Simulation summary

rubidium gold telluride (RbAuTe) (P6_3/mmc), (11-20) slab, 4.7 Å film by HSE12s -> ionization potential (IP) 4.0 eV
SiAsS (P-1), free-standing 2D crystal, 1 layer by HSE03 -> ionization potential (IP) 5.9 eV
Zr3S5Te, free-standing 2D crystal by r2SCAN -> ionization potential (IP) 6.3 eV
Ga4AlAs5 (Imm2), (100) surface, 4.0 Å film by PBEsol -> ionization potential (IP) 5.3 eV
ordered Sr0.8Ca0.2O (I4/m), (110) slab, 16.9 Å film by r2SCAN+D4 -> ionization potential (IP) 3.5 eV
Mg2GeO4 (Pbam), (010) slab, 13.5 Å film by LDA -> ionization potential (IP) 6.5 eV
Cs2Tl3Cl5 (C2/m), (100) surface, 13.3 Å film by PBEsol -> ionization potential (IP) 5.1 eV
lead iodide (PbI2), Ag-for-Pb substitution in a sheet, 1 in 12 by HISS -> ionization potential (IP) 7.0 eV